Computed values

With HSE06 hybrid DFT, we obtain for orthorhombic BiPbRu (space group Fdd2, orthorhombic) a ΔH<sub>f</sub> of 0.13 eV per atom.
Calculations on a neutral Sr vacancy in monoclinic CuMg<sub>3</sub>Sr (space group P2<sub>1</sub>/m, monoclinic) (60-atom host supercell, chemical potentials taken from the elemental phases) with HSE06 hybrid DFT (remark: doubtful: it includes the strain energy of another functional's geometry) yield a defect formation energy of 1.74 eV.
With r2SCAN meta-GGA, we obtain for PdAu6Cu (space group P4/mmm) a unit-cell parameter a of 4.047 Å and a lattice constant c of 8.047 Å.
Calculations on a (110)-oriented surface of tetragonal LiSe<sub>2</sub>Tl (space group I-42d, tetragonal) (thickness t = 4.2 Å) with vdW-DF3-opt1 (remark: doubtful: it includes the strain energy of another functional's geometry) yield a surface energy of 0.37 J/m².
Calculations on monoclinic ClLaO<sub>2</sub>Pb (space group P2<sub>1</sub>/m, monoclinic) with HSE06 hybrid DFT yield a computed smallest valence-to-conduction band gap at the same k-point of 4.390 eV.
Calculations on a (10-11)-oriented surface of rhombohedral Ag<sub>2</sub>Cu<sub>2</sub>In (space group R-3m, rhombohedral) (thickness t = 5.0 Å) with HSE06 hybrid DFT yield a workfunction of 4.14 eV.
With DFT (PBEsol), we obtain for a (110)-oriented surface of tetragonal CTiV (space group I-42d, tetragonal) (thickness t = 4.8 Å) a DOS near E<sub>F</sub> (about ±0.2 eV) of 1.142 states/eV per atom.
Calculations on Cd2HgS2Te (space group I-4m2) with SevenNet-l3i5 (machine-learned potential) yield a ΔH<sub>f</sub> of -0.39 eV per atom.
Calculations on tetragonal AlCu<sub>2</sub>InTe<sub>4</sub> (space group I-42m, tetragonal) with PET-OMat-S (machine-learned potential) yield an elastic stiffness coefficient c<sub>44</sub> of 28.29 GPa, a Poisson's ratio (Voigt–Reuss–Hill average) of 0.310, a speed of sound (longitudinal, polycrystalline) of 3.662 km s⁻¹, a polycrystalline shear wave velocity of 1.920 km s⁻¹ and a θ<sub>D</sub>^el of 206.9 K.
Calculations on a (10-10)-oriented surface of hexagonal KNa<sub>2</sub> (space group P6<sub>3</sub>/mmc, hexagonal) (thickness t = 19.0 Å) with r2SCAN meta-GGA yield a surface energy of 0.17 J/m².
Calculations on a (110) film of ordered Zr<sub>0.5</sub>Ti<sub>0.5</sub>Pd (about 13 Å thick, orientation given in the ordered crystal's axes, with nickel in place of the outermost palladium) with r2SCAN meta-GGA yield a DOS near E<sub>F</sub> (about ±0.2 eV) of 0.873 states/eV per atom.
Calculations on a (10-10)-oriented surface of trigonal In<sub>3</sub>NiPd (space group P-3m1, trigonal) (thickness t = 15.4 Å) with HSE06 hybrid DFT yield a computed band gap of 0.00 eV.
Calculations on the (10-10) surface of La3BiSe2 (space group P-3m1) (15.2 Å film) with r2SCAN meta-GGA yield a workfunction of 2.94 eV.
With DFT (PBEsol), we obtain for the (010) surface of LaPdCuSn2 (space group P21/m) (11.1 Å film) a DOS near E<sub>F</sub> (about ±0.2 eV) of 0.567 states/eV per atom.
With r2SCAN meta-GGA, we obtain for the (11-20) surface of IrCo2Ag (space group R-3m) (5.3 Å film) a total magnetic moment per atom of 1.06 Bohr magnetons per atom.
With rVV10, we obtain for a sheet of monoclinic BiTe<sub>2</sub> (space group C2/m, monoclinic) (2 layers thick) (remark: doubtful) an EA of 4.19 eV.
With HSE06 hybrid DFT, we obtain for tetragonal AgO<sub>4</sub>PZn (space group I-4, tetragonal) a ΔH<sub>f</sub> of -1.75 eV per atom.
With BLYP, we obtain for a (110)-oriented surface of monoclinic Ag<sub>2</sub>Au<sub>7</sub>In<sub>2</sub> (space group C2/m, monoclinic) (thickness t = 18.6 Å) (remark: doubtful: it includes the strain energy of another functional's geometry) a surface energy of 0.43 J/m².
Calculations on Cl substituting for O in orthorhombic La<sub>5</sub>OSn<sub>3</sub> (space group Fmmm, orthorhombic) (1 out of 4) with HSE06 hybrid DFT (remark: doubtful: it includes the strain energy of another functional's geometry) yield an energy of substitution of 3.49 eV.
With HSE06 hybrid DFT, we obtain for orthorhombic CdGeLi<sub>2</sub>S<sub>4</sub> (space group Pmn2<sub>1</sub>, orthorhombic) a ΔH<sub>f</sub> of -0.98 eV per atom.
Calculations on a (110)-oriented surface of tetragonal Mo<sub>2</sub>RhTi<sub>2</sub> (space group I4/mmm, tetragonal) (thickness t = 8.8 Å) with HSE06 hybrid DFT yield a DOS near E<sub>F</sub> (about ±0.2 eV) of 0.454 states/eV per atom.
With MACE-MPA-0+D3(BJ) (machine-learned potential), we obtain for rhombohedral As<sub>3</sub>O<sub>12</sub>SbSc<sub>4</sub> (space group R3m, rhombohedral) a ΔH<sub>f</sub> of -2.56 eV per atom.
Calculations on monoclinic As<sub>4</sub>Ca<sub>3</sub>Pd<sub>2</sub> (space group C2/m, monoclinic) with DFT (PBEsol) yield a bulk modulus B of 72 GPa.
With DFT-LDA, we obtain for monoclinic Ag<sub>2</sub>F<sub>4</sub>O<sub>2</sub>Ru (space group C2/m, monoclinic) (remark: doubtful) a hole conductivity effective mass (directional harmonic mean) of 1.633 m0.